Relaxed structures from a DFT study of these cases:
- an O vacancy with added 2 H near the interface of HfO2/SiO2 on Si0.75Ge0.25(001) strained to Si
- an O vacancy near the interface of HfO2/SiO2 on Si0.75Ge0.25(001) strained to Si

They can include metastable forms and reference structures, such as a clean host or a free molecule. Learned potentials proposed many of the starting structures, and made any amorphous part.

A periodic cell (Ge22H6Hf33O129Si100, charge +1, net moment 1 μB), relaxed in HSE06:
290
Lattice="10.8885 0 0 0 10.8885 0 1.0626 -0.3853 38.1647" pbc="T T T"
O 2.839 2.744 0.075
O 8.31 8.117 0.134
Si 4.04 3.841 0.234
Si 9.472 9.25 0.22
Si 1.594 1.728 0.331
Si 1.993 7.05 0.3
Si 4.057 9.375 0.286
Si 7.204 6.965 0.414
Si 7.492 1.787 0.499
Si 9.126 3.551 0.499
Si 0.24 8.123 1.515
Ge 2.821 0.041 1.555
Si 8.504 0.034 1.642
Si 5.668 2.758 1.621
Si 3.062 5.492 1.64
Ge 5.577 8.165 1.632
Ge 8.298 5.374 1.749
Ge 0.059 2.738 1.763
Si 4.287 1.362 2.95
Ge 1.547 4.199 2.998
Si 9.804 6.776 2.974
Si 1.511 9.51 2.984
Ge 7.006 9.6 2.974
Si 6.905 4.077 3.146
Si 4.327 6.791 3.116
Si 9.758 1.279 3.178
Si 5.606 0.03 4.381
Ge 2.922 2.726 4.361
Si 8.341 2.702 4.431
Si 0.196 5.493 4.443
Ge 8.392 8.148 4.351
Si 2.907 8.189 4.375
Si 5.643 5.463 4.523
Si 0.249 10.834 4.478
Si 1.579 1.36 5.811
Si 6.969 1.358 5.756
Si 4.248 4.098 5.787
Si 9.728 4.085 5.787
Si 1.56 6.844 5.758
Si 7.034 6.823 5.834
Si 4.278 9.54 5.776
Si 9.726 9.512 5.776
Ge 8.349 0 7.144
Ge 5.604 2.711 7.144
Si 2.959 0.037 7.171
Si 0.204 2.726 7.17
Ge 2.9 5.475 7.166
Si 8.406 5.465 7.178
Ge 11.054 8.139 7.166
Si 5.652 8.192 7.175
Si 9.731 1.365 8.537
Ge 6.993 4.11 8.543
Ge 1.549 9.563 8.536
Si 4.285 1.37 8.59
Si 1.537 4.102 8.559
Si 4.31 6.814 8.55
Si 9.719 6.794 8.607
Si 7.001 9.537 8.573
Si 5.684 0.039 9.941
Si 11.027 -0.007 9.918
Si 2.945 2.793 9.91
Si 5.63 5.463 9.944
Ge 2.938 8.169 9.946
Si 8.357 8.183 9.947
Ge 8.353 2.698 9.963
Si 11.096 5.449 9.961
Si 1.542 1.395 11.131
Si 9.697 4.124 11.294
Si 1.559 6.806 11.35
Si 6.973 6.83 11.283
Si 4.341 9.567 11.26
Si 6.996 1.345 11.421
Si 4.312 4.117 11.365
Si 9.691 9.536 11.366
Ge 2.95 0.108 12.508
Ge 11.05 2.66 12.546
Si 2.991 5.534 12.721
Ge 8.348 5.515 12.706
Ge 5.657 8.209 12.707
Si 11.084 8.17 12.708
Si 8.318 -0.049 12.81
Si 5.661 2.753 12.788
Ge 1.573 4.064 13.887
Si 1.636 9.596 13.882
Si 4.299 1.315 14.074
Si 9.753 1.31 14.053
Si 9.733 6.862 14.145
Si 7.018 4.14 14.178
Si 4.247 6.953 14.19
Ge 7.035 9.44 14.341
Si 2.65 2.478 15.221
Si 10.923 5.194 15.234
Si 0.53 0.187 15.291
Si 8.723 2.957 15.327
Si 5.858 5.802 15.447
Si 3.247 8.794 15.371
Si 5.076 10.398 15.385
O 1.558 1.378 15.73
O 9.837 4.07 15.816
Si 8.562 8.079 15.817
O 7.123 6.848 16.172
H 0.816 5.785 16.342
O 3.1 3.232 16.595
O 8.178 2.176 16.666
O 11.169 10.299 16.724
H 5.318 -0.056 16.793
O 2.445 8.679 16.843
O 5.144 5.455 16.882
H 7.051 6.775 17.136
Si 1.212 9.359 17.669
O 6.508 3.593 18.016
Si 2.606 3.307 18.123
O 10.052 5.837 18.14
Si 9.663 7.427 18.133
Si 7.856 2.705 18.151
O 1.087 3.907 18.243
Si 5.309 4.638 18.262
O 11.09 8.234 18.272
O 9.234 3.407 18.684
O 2.665 1.841 18.788
O 3.845 4.161 18.785
Si 10.52 4.431 18.787
O 1.858 10.198 18.914
O 7.357 1.539 19.137
O 5.943 5.597 19.414
O 8.891 7.686 19.637
Si 2.031 0.705 19.726
O 11.432 1.235 20.129
O 6.569 10.102 20.145
Si 7.456 0.565 20.401
O 10.74 4.693 20.364
O 9.055 0.257 20.525
Si 6.39 5.258 20.933
O 2.884 0.548 21.092
H 11.283 8.282 21.112
Si 10.291 1.012 21.208
O 7.814 4.575 21.233
Si 9.121 7.944 21.202
O 10.501 8.81 21.394
Hf 5.973 8.87 21.528
O 5.261 4.277 21.584
O 6.442 6.754 21.598
O 7.053 1.183 21.831
O 3.156 5.801 21.794
O 4.118 8.251 21.837
Hf 9.713 4.458 21.952
O 9.996 2.397 22.066
O 9.326 6.607 22.141
O 7.959 8.665 22.12
O 1.55 7.823 22.243
Si 3.866 4.448 22.337
O 2.892 3.171 22.351
O 10.759 0.152 22.513
Si 3.013 7.262 22.453
O 5.261 10.365 22.773
Hf 3.206 1.088 22.966
O 11.268 4.803 23.289
Hf 0.699 9.317 23.349
Hf 7.609 6.69 23.439
O 2.534 9.99 23.528
Hf 6.526 0.9 23.733
O 1.527 1.798 23.769
O 4.907 2.036 23.802
O 6.472 5.106 23.914
O 3.805 4.718 23.974
Hf 10.397 1.557 24.121
O 8.85 4.898 24.067
O 3.345 7.319 24.125
O 5.881 7.704 24.086
O 8.37 2.02 24.166
Hf 1.855 3.815 24.304
Hf 4.431 9.28 24.363
O 11.455 7.839 24.767
Hf 10.419 6.023 24.881
O 8.744 7.454 24.914
O 10.678 10.623 24.914
O 6.257 10.157 25.041
Hf 7.478 3.656 25.109
Hf 5.04 5.993 25.085
O 3.759 0.351 25.276
O 11.019 3.069 25.396
O 1.383 5.497 25.579
O 6.565 1.688 25.752
O 2.72 2.989 25.998
O 5.594 4.091 25.968
Hf 4.601 2.257 26.141
Hf 2.137 7.326 26.13
O 3.711 8.751 26.213
O 6.689 6.285 26.435
O 3.741 6.044 26.62
O 8.618 9.738 26.677
O 9.8 6.008 26.752
Hf 8.298 7.569 26.935
Hf 6.808 10.61 26.933
O 1.479 0.773 27.035
O 7.994 3.748 27.005
O 1.252 9.106 27.019
Hf 10.512 10.438 26.968
Hf 3.014 10.442 27.098
O 9.946 1.473 27.173
Hf 0.949 2.705 27.306
O 4.783 0.667 27.557
O 6.508 8.773 27.732
Hf 6.487 4.846 27.956
O 5.036 3.248 28.198
O 1.897 6.905 28.192
O 9.93 7.911 28.222
O 10.404 3.919 28.337
O 7.352 1.05 28.362
O 2.32 3.748 28.441
Hf 8.877 2.502 28.524
Hf 3.272 5.52 28.612
O 7.984 6.125 28.646
Hf 9.921 5.843 28.924
O 5.184 6.25 28.963
O 2.752 9.678 29.043
O 10.609 10.329 29.027
Hf 11.678 8.505 29.151
Hf 5.666 1.712 29.39
O 0.928 1.868 29.495
O 7.272 3.441 29.531
Hf 5.767 8.225 29.547
O 5.45 10.412 29.865
O 3.748 1.454 30.023
O 11.079 6.9 30.26
O 9.28 1.888 30.404
Hf 2.379 2.929 30.352
O 2.941 5.051 30.5
O 7.36 8.114 30.544
Hf 10.893 0.486 30.748
Hf 3.626 10.315 30.684
O 9.531 4.651 30.883
O 4.391 8.4 31.01
O 11.744 9.339 31.047
O 5.833 2.504 31.375
Hf 7.914 3.236 31.544
O 1.954 0.822 31.737
O 1.057 3.675 31.769
Si 10.576 4.473 32.097
Si 7.708 8.365 32.104
O 3.489 3.342 32.221
O 7.071 4.915 32.229
Hf 11.157 7.837 32.324
O 9.87 0.106 32.422
O 2.394 7.179 32.405
O 9.169 7.805 32.351
O 7.478 9.921 32.434
Hf 2.51 5.155 32.611
O 7.783 1.676 32.735
Si 4.826 2.574 32.666
O 11.238 5.778 32.761
O 3.222 9.808 32.82
O 6.495 7.571 32.931
O 4.265 1.079 33.001
Si 8.393 0.229 33.063
Si 2.754 0.446 33.132
O 4.729 5.92 33.089
Hf 4.055 7.912 33.127
O 9.763 3.553 33.191
Si 6.376 5.913 33.258
O 5.425 3.286 33.998
O 11.174 8.696 34.095
O 1.93 0.747 34.444
O 2.442 5.175 34.559
O 8.232 0.043 34.677
O 7.183 5.809 34.662
Si 9.979 3.395 34.865
O 3.412 7.575 34.96
O 11.505 2.842 35.192
O 8.784 2.462 35.373
O 9.627 4.872 35.395
O 9.258 7.427 35.393
O 3.48 2.503 35.459
Si 5.103 2.764 35.535
Si 10.747 8.107 35.534
O 6.186 1.538 35.645
Si 1.952 1.919 35.581
Si 8.488 6.022 35.624
Si 2.436 6.415 35.599
Si 7.795 1.211 35.707
O 11.818 6.943 35.852
O 5.433 3.751 36.784
O 10.813 9.169 36.781
O 1.863 1.23 37.035
O 2.837 5.851 37.063
O 7.881 5.946 37.119
O 8.12 0.762 37.207
H 5.769 9.566 37.243
H 10.662 3.59 37.331
O 4.001 7.9 37.968

A periodic cell (Ge22H6Hf33O129Si100, charge +1, net moment 1 μB), relaxed in HSE06:
290
Lattice="10.8885 0 0 0 10.8885 0 1.0626 -0.3853 38.1647" pbc="T T T"
O 2.84 2.706 0.089
O 8.306 8.082 0.147
Si 9.466 9.216 0.241
Si 1.591 1.693 0.336
Si 4.038 3.804 0.254
Si 1.982 7.01 0.319
Si 4.048 9.335 0.303
Si 7.196 6.932 0.417
Si 7.484 1.749 0.514
Si 9.115 3.507 0.516
Si 0.226 8.074 1.531
Ge 2.804 -0.003 1.565
Si 5.655 2.708 1.637
Ge 5.563 8.115 1.643
Si 8.486 -0.01 1.656
Si 3.046 5.446 1.655
Ge 10.935 2.684 1.773
Ge 8.277 5.329 1.754
Si 4.271 1.309 2.96
Ge 1.531 4.145 3.006
Si 9.786 6.721 2.98
Si 1.497 9.459 2.995
Ge 6.99 9.548 2.982
Si 4.313 6.738 3.127
Si 9.743 1.226 3.191
Si 6.892 4.027 3.156
Si 5.582 -0.033 4.387
Si 8.321 2.644 4.441
Ge 2.897 2.665 4.368
Si 0.171 5.43 4.447
Si 2.887 8.128 4.386
Ge 8.368 8.088 4.353
Si 5.619 5.402 4.533
Si 0.225 10.77 4.49
Si 1.557 1.294 5.82
Si 6.944 1.291 5.76
Si 4.222 4.03 5.793
Si 9.708 4.021 5.796
Si 1.537 6.774 5.762
Si 7.012 6.763 5.836
Si 9.7 9.441 5.782
Si 4.257 9.475 5.785
Ge 5.567 2.631 7.145
Ge 8.316 10.81 7.146
Si 2.932 -0.036 7.177
Si 11.064 2.652 7.177
Ge 2.865 5.395 7.173
Si 8.376 5.399 7.175
Si 5.624 8.119 7.18
Ge 11.021 8.057 7.167
Si 9.697 1.284 8.532
Ge 6.956 4.041 8.522
Si 4.277 6.738 8.544
Ge 1.512 9.483 8.527
Si 4.253 1.292 8.603
Si 1.511 4.014 8.573
Si 9.69 6.709 8.614
Si 6.967 9.462 8.581
Si 10.996 -0.087 9.909
Ge 8.301 2.618 9.929
Si 2.907 2.696 9.934
Si 5.582 5.367 9.928
Ge 2.893 8.082 9.928
Si 8.333 8.106 9.944
Si 5.645 -0.045 9.953
Si 11.055 5.348 9.968
Si 1.504 1.286 11.157
Si 6.943 6.726 11.241
Si 4.272 9.483 11.25
Si 9.659 3.987 11.283
Si 1.529 6.707 11.334
Si 6.957 1.292 11.409
Si 4.284 4.019 11.376
Si 9.665 9.465 11.361
Ge 2.892 -0.005 12.553
Ge 10.977 2.507 12.57
Ge 8.287 5.368 12.638
Ge 5.563 8.071 12.622
Si 2.931 5.413 12.706
Si 11.069 8.094 12.676
Si 8.316 -0.074 12.769
Si 5.611 2.656 12.809
Ge 1.503 3.933 13.869
Si 1.605 9.462 13.946
Si 9.705 6.718 14.003
Si 4.212 1.248 14.11
Si 4.186 6.84 14.145
Ge 6.87 9.465 14.115
Si 9.739 1.165 14.167
Si 7.004 4.022 14.181
Si 10.892 5.125 15.194
Si 2.534 2.362 15.263
Si 8.252 7.973 15.285
Si 0.511 -0.027 15.43
Si 8.737 2.901 15.353
Si 5.758 5.651 15.366
Si 3.257 8.648 15.378
Si 5.003 10.305 15.355
O 1.502 1.22 15.841
O 9.851 4.014 15.896
O 7.044 6.785 15.972
H 0.833 5.755 16.247
O 2.952 3.212 16.601
H 8.758 8.469 16.594
O 8.182 2.192 16.73
H 5.39 10.687 16.746
O 5.111 5.453 16.866
H 6.797 7.045 16.871
O 2.544 8.462 16.899
O 11.234 9.992 16.859
Si 1.391 9.162 17.807
O 9.98 5.935 17.892
O 6.465 3.628 18.039
Si 2.559 3.296 18.149
Si 7.808 2.75 18.182
Si 5.263 4.673 18.267
O 1.025 3.916 18.352
Si 10.435 4.513 18.611
O 9.172 3.525 18.742
O 0.602 7.97 18.662
O 2.634 1.847 18.819
O 3.792 4.184 18.766
O 2.079 10.14 18.908
Si 10.358 6.939 19.123
O 7.334 1.589 19.16
O 5.877 5.637 19.426
Si 2.095 0.645 19.747
O 9.17 7.697 19.923
O 0.583 1.035 20.137
O 10.624 5.464 20.071
O 6.61 10.132 20.141
Si 7.471 0.61 20.418
O 9.06 0.339 20.556
Si 6.353 5.318 20.944
O 2.978 0.566 21.094
Si 10.29 1.155 21.204
O 7.84 4.779 21.239
O 10.024 2.736 21.536
Si 9.226 8.146 21.5
Hf 5.942 8.889 21.488
O 5.289 4.27 21.602
O 6.328 6.789 21.638
O 7.035 1.264 21.817
O 3.217 5.825 21.849
O 10.379 9.147 21.782
Hf 9.746 4.632 21.942
O 4.101 8.309 22.055
O 7.835 8.666 22.217
O 1.507 7.766 22.349
O 2.887 3.195 22.361
Si 3.894 4.446 22.371
O 9.416 6.752 22.358
Si 2.975 7.258 22.555
O 10.687 0.535 22.654
O 5.36 10.347 22.769
Hf 3.168 1.096 22.986
O 11.323 4.85 23.233
Hf 0.677 9.336 23.355
Hf 7.57 6.699 23.464
O 2.547 10.033 23.47
Hf 6.602 0.885 23.706
O 4.929 2.005 23.772
O 1.548 1.851 23.885
O 3.858 4.676 24.017
O 8.901 4.882 23.975
O 6.505 5.075 23.989
O 8.491 2.036 24.128
O 3.339 7.285 24.219
O 5.876 7.664 24.196
Hf 1.857 3.867 24.337
Hf 4.424 9.251 24.31
Hf 10.453 1.518 24.441
Hf 10.443 6.086 24.847
O 11.458 7.882 24.829
O 8.708 7.446 24.944
O 10.733 10.528 24.99
Hf 7.537 3.648 25.145
O 6.23 10.191 25.059
O 3.728 0.372 25.221
Hf 5.065 5.969 25.165
O 11.063 3.199 25.48
O 1.405 5.55 25.559
O 6.641 1.727 25.67
Hf 4.589 2.229 25.891
O 2.761 3.034 26.041
O 5.627 4.046 26.073
Hf 2.171 7.349 26.182
O 3.731 8.815 26.207
O 6.715 6.296 26.495
O 9.833 6.03 26.735
O 3.771 6.061 26.67
O 8.605 9.77 26.672
Hf 6.813 -0.249 26.934
Hf 8.32 7.597 26.949
O 1.465 0.791 27.01
O 9.926 1.446 27.037
O 8.043 3.779 27.03
Hf 10.52 10.358 27.032
O 1.325 9.134 27.069
Hf 3.033 10.501 27.097
Hf 1.015 2.738 27.357
O 4.756 0.888 27.492
O 6.526 8.817 27.726
Hf 6.561 4.922 28.047
O 10.029 8 28.143
O 1.978 6.913 28.243
O 7.31 1.14 28.326
O 10.426 3.913 28.34
Hf 8.918 2.479 28.494
O 2.313 3.803 28.477
O 4.97 3.67 28.592
Hf 3.427 5.496 28.664
O 8.083 6.19 28.683
Hf 10.01 5.861 28.885
O 5.273 6.389 29.006
O 2.801 9.754 29.055
O 10.652 10.363 29.064
Hf 0.88 8.518 29.171
Hf 5.652 1.89 29.369
O 0.97 1.892 29.491
O 7.369 3.466 29.53
Hf 5.809 8.331 29.568
O 5.465 10.495 29.804
O 3.781 1.523 30.033
O 11.086 6.942 30.253
O 9.321 1.878 30.384
Hf 2.407 2.981 30.371
O 2.939 5.108 30.533
O 7.425 8.196 30.531
Hf 3.679 10.386 30.697
Hf 10.942 0.513 30.771
O 9.594 4.655 30.891
O 4.448 8.489 31.05
O 0.916 9.362 31.065
O 5.894 2.524 31.385
Hf 7.983 3.255 31.544
O 1.997 0.859 31.742
O 1.102 3.683 31.815
Si 10.623 4.496 32.118
Si 7.752 8.4 32.101
O 3.551 3.388 32.214
O 7.103 4.927 32.217
Hf 11.192 7.87 32.338
O 9.916 0.12 32.437
O 2.433 7.218 32.422
O 9.207 7.835 32.361
O 7.511 9.95 32.449
Hf 2.56 5.19 32.628
O 7.845 1.705 32.747
Si 4.875 2.606 32.667
O 11.283 5.811 32.764
O 6.539 7.589 32.91
O 3.251 9.843 32.85
O 4.299 1.112 32.99
Si 8.437 0.251 33.073
Si 2.787 0.479 33.142
O 4.762 5.953 33.087
Hf 4.085 7.952 33.148
O 9.796 3.582 33.209
Si 6.411 5.935 33.24
O 5.455 3.305 34.014
O 11.196 8.715 34.116
O 1.947 0.778 34.441
O 2.475 5.184 34.573
O 7.212 5.824 34.648
O 8.273 0.057 34.684
Si 10.002 3.41 34.883
O 3.446 7.582 34.982
O 11.528 2.863 35.214
O 8.809 2.474 35.392
O 9.65 4.885 35.416
O 9.278 7.434 35.404
O 3.503 2.509 35.471
Si 5.126 2.767 35.543
Si 10.767 8.112 35.548
O 6.21 1.541 35.642
Si 1.971 1.935 35.592
Si 8.504 6.031 35.626
Si 2.463 6.422 35.613
Si 7.82 1.218 35.713
O 11.845 6.954 35.858
O 5.447 3.732 36.812
O 10.819 9.156 36.81
O 1.872 1.221 37.034
O 2.839 5.827 37.073
O 7.875 5.939 37.112
O 8.127 0.749 37.21
H 10.652 3.542 37.348
H 5.762 9.524 37.26
O 3.988 7.864 37.992

A periodic cell (Ge22H5Hf33O130Si100, charge +1), relaxed in r2SCAN:
290
Lattice="10.8885 0 0 0 10.8885 0 1.0626 -0.3853 38.1647" pbc="T T T"
O 2.824 2.778 0.059
O 8.291 8.146 0.113
Si 4.035 3.867 0.221
Si 9.463 9.274 0.209
Si 1.583 1.753 0.325
Si 1.987 7.064 0.301
Si 4.05 9.398 0.283
Si 7.195 6.985 0.404
Si 7.491 1.807 0.492
Si 9.126 3.58 0.485
Ge 2.811 0.067 1.548
Si 0.228 8.143 1.507
Si 8.499 0.059 1.644
Si 5.66 2.78 1.609
Si 3.058 5.513 1.643
Ge 5.571 8.188 1.628
Ge 8.291 5.4 1.738
Ge 0.052 2.763 1.76
Si 4.273 1.391 2.946
Ge 1.536 4.223 3.001
Si 9.788 6.804 2.973
Si 1.498 9.537 2.976
Ge 6.997 9.625 2.975
Si 6.895 4.105 3.134
Si 4.316 6.821 3.116
Si 9.747 1.311 3.181
Si 5.591 0.058 4.381
Si 8.322 2.734 4.434
Ge 2.91 2.753 4.367
Si 0.182 5.523 4.444
Si 2.89 8.218 4.377
Ge 8.38 8.176 4.358
Si 0.237 -0.028 4.478
Si 5.632 5.488 4.518
Si 1.563 1.388 5.815
Si 6.947 1.392 5.764
Si 4.237 4.127 5.793
Si 9.707 4.119 5.791
Si 7.015 6.85 5.834
Si 1.541 6.877 5.766
Si 9.716 9.542 5.784
Si 4.258 9.571 5.779
Ge 8.332 0.033 7.144
Si 2.938 0.065 7.183
Ge 5.579 2.738 7.165
Si 11.07 2.756 7.17
Ge 2.887 5.507 7.167
Si 8.383 5.499 7.188
Si 5.629 8.218 7.175
Ge 11.043 8.174 7.186
Si 9.707 1.398 8.542
Si 4.251 1.399 8.616
Si 1.521 4.134 8.55
Ge 6.968 4.145 8.557
Si 9.692 6.833 8.62
Si 4.282 6.851 8.56
Ge 1.536 9.599 8.567
Si 6.977 9.572 8.564
Si 11.004 0.04 9.942
Si 5.66 0.052 9.949
Si 2.893 2.821 9.933
Ge 8.329 2.725 9.968
Si 5.595 5.497 9.956
Si 11.081 5.477 9.952
Ge 2.927 8.205 9.981
Si 8.329 8.239 9.955
Si 1.49 1.439 11.197
Si 9.701 4.135 11.281
Si 6.946 6.882 11.279
Si 4.334 9.599 11.313
Si 6.969 1.363 11.417
Si 4.263 4.147 11.371
Si 1.52 6.839 11.355
Si 9.655 9.596 11.391
Ge 2.929 0.154 12.543
Ge 10.977 2.688 12.64
Ge 8.348 5.542 12.627
Si 2.927 5.557 12.733
Si 11.054 8.224 12.71
Si 5.62 2.758 12.758
Ge 5.636 8.212 12.769
Si 8.299 0.026 12.864
Ge 1.519 4.105 13.945
Si 1.596 9.649 13.902
Si 7.004 4.174 14.037
Si 4.255 1.382 14.121
Si 9.692 6.882 14.098
Si 9.656 1.39 14.221
Si 4.188 6.935 14.216
Ge 6.98 9.541 14.378
Si 0.497 0.231 15.338
Si 2.609 2.545 15.298
Si 10.875 5.268 15.274
Si 8.581 3.122 15.436
Si 5.845 5.727 15.355
Si 3.207 8.803 15.376
Si 5.007 10.447 15.431
Si 8.179 7.837 15.655
O 1.545 1.404 15.802
O 9.761 4.189 15.887
O 6.966 6.771 15.992
H 0.753 5.905 16.368
O 3.033 3.328 16.655
O 5.226 4.987 16.666
O 11.136 10.282 16.736
H 5.248 -0.028 16.846
O 7.812 2.664 16.814
O 2.42 8.67 16.85
O 8.852 8.078 17.155
Si 1.249 9.428 17.698
Si 2.63 3.493 18.2
O 10.054 5.964 18.227
H 6.096 6.967 18.248
O 1.09 4.045 18.322
Si 5.267 4.965 18.272
Si 7.761 3.006 18.398
Si 9.776 7.55 18.384
O 11.18 8.349 18.45
O 6.569 4.081 18.723
O 9.267 3.518 18.797
O 3.817 4.447 18.819
O 5.488 6.503 18.839
O 1.987 10.375 18.792
O 2.779 2.051 18.908
Si 10.533 4.557 18.885
O 7.361 1.655 19.196
Si 2.114 0.823 19.7
O 8.963 7.761 19.815
O 0.608 1.325 20.073
O 6.722 10.078 20.156
Si 7.524 0.606 20.412
O 10.761 4.825 20.46
O 9.135 0.355 20.584
O 2.956 0.533 21.05
Si 10.429 1.056 21.224
Hf 6.003 8.677 21.348
Si 9.172 7.951 21.403
O 5.152 4.047 21.53
O 7.862 4.206 21.512
O 6.457 6.491 21.636
O 7.067 1.202 21.838
O 3.147 5.711 21.753
O 10.288 8.948 21.829
Si 6.479 4.886 21.886
O 4.172 8.141 21.997
O 10.122 2.415 22.132
Hf 9.79 4.454 22.055
O 7.809 8.49 22.248
O 2.718 3.081 22.304
Si 3.738 4.305 22.266
O 9.298 6.545 22.259
O 1.54 7.706 22.262
O 11.089 0.258 22.487
Si 2.988 7.145 22.475
O 5.486 10.131 22.698
Hf 3.125 0.991 22.955
Hf 0.7 9.209 23.291
O 11.301 4.809 23.394
O 2.616 9.905 23.439
O 6.467 4.949 23.601
Hf 7.658 6.771 23.624
Hf 6.575 0.762 23.686
O 4.899 1.873 23.717
O 3.802 4.556 23.922
O 1.606 1.753 23.976
Hf 10.459 1.483 24.14
O 8.428 1.936 24.177
O 8.826 4.935 24.219
O 3.348 7.145 24.151
O 5.872 7.545 24.214
Hf 4.458 9.133 24.239
Hf 1.846 3.766 24.39
O 11.533 7.775 24.819
O 10.644 10.532 24.893
Hf 10.477 6.007 24.97
O 8.851 7.541 25.002
Hf 7.553 3.541 25.145
Hf 5.013 5.825 25.058
O 6.213 10.063 25.059
O 3.721 0.303 25.221
O 10.998 3.038 25.445
O 6.592 1.582 25.709
O 1.42 5.429 25.694
O 5.625 3.948 25.831
Hf 4.566 2.113 25.901
O 2.756 2.975 26.08
Hf 2.203 7.286 26.162
O 3.735 8.728 26.157
O 6.822 6.112 26.277
O 3.845 5.981 26.616
O 8.607 9.747 26.722
O 9.819 5.957 26.818
Hf 6.79 10.577 26.93
O 1.473 0.725 26.997
O 8.007 3.658 27.03
Hf 8.332 7.576 26.992
O 1.294 9.059 27.033
Hf 10.534 10.375 26.963
Hf 3.025 10.409 27.059
O 9.949 1.405 27.194
Hf 0.953 2.659 27.348
O 4.73 0.769 27.506
O 6.521 8.694 27.688
Hf 6.554 4.866 27.976
O 2.034 6.875 28.227
O 9.975 7.91 28.212
O 7.294 1.069 28.349
O 4.979 3.533 28.381
O 10.395 3.867 28.371
Hf 8.894 2.429 28.547
O 2.271 3.732 28.488
Hf 3.398 5.41 28.631
O 8.006 6.14 28.669
Hf 9.951 5.795 28.948
O 5.266 6.289 28.946
O 2.777 9.687 29.031
O 10.646 10.288 29.032
Hf 0.861 8.463 29.149
Hf 5.633 1.835 29.335
O 0.934 1.819 29.49
O 7.311 3.444 29.53
Hf 5.784 8.242 29.539
O 5.452 10.403 29.781
O 3.765 1.465 30.021
O 11.119 6.863 30.254
O 9.293 1.847 30.432
Hf 2.37 2.903 30.373
O 3.009 5.031 30.521
O 7.394 8.133 30.519
Hf 3.661 10.315 30.665
Hf 10.915 0.438 30.754
O 9.534 4.651 30.881
O 4.413 8.401 31.014
O 0.904 9.311 31.049
O 5.842 2.506 31.36
Hf 7.927 3.214 31.551
O 1.966 0.825 31.732
O 1.054 3.678 31.77
Si 10.573 4.478 32.104
Si 7.719 8.353 32.091
O 7.079 4.899 32.216
O 3.48 3.31 32.25
O 9.181 7.788 32.342
Hf 11.173 7.828 32.326
O 9.88 0.066 32.43
O 2.403 7.166 32.397
O 7.474 9.904 32.443
Hf 2.525 5.142 32.617
O 7.782 1.658 32.748
Si 4.841 2.56 32.661
O 11.235 5.776 32.785
O 3.223 9.794 32.817
O 6.499 7.55 32.904
O 4.295 1.054 32.99
Si 8.399 0.208 33.069
Si 2.771 0.436 33.125
O 4.725 5.898 33.084
Hf 4.06 7.905 33.117
O 9.746 3.547 33.182
Si 6.376 5.896 33.244
O 5.45 3.281 33.987
O 11.191 8.701 34.089
O 1.944 0.745 34.437
O 2.444 5.162 34.567
O 8.242 0.031 34.688
O 7.183 5.799 34.652
Si 9.972 3.397 34.858
O 3.411 7.569 34.955
O 11.503 2.845 35.169
O 3.485 2.513 35.446
O 8.775 2.469 35.376
O 9.634 4.88 35.386
O 9.255 7.437 35.377
Si 5.11 2.772 35.526
Si 10.748 8.113 35.526
Si 1.955 1.929 35.566
Si 8.488 6.027 35.613
Si 2.433 6.411 35.6
Si 7.794 1.207 35.708
O 6.183 1.534 35.653
O 11.812 6.942 35.853
O 5.437 3.772 36.769
O 10.812 9.186 36.767
O 1.852 1.251 37.028
O 2.838 5.851 37.067
O 7.877 5.956 37.11
O 8.124 0.757 37.209
H 5.761 9.587 37.239
H 10.677 3.619 37.322
O 3.995 7.917 37.962
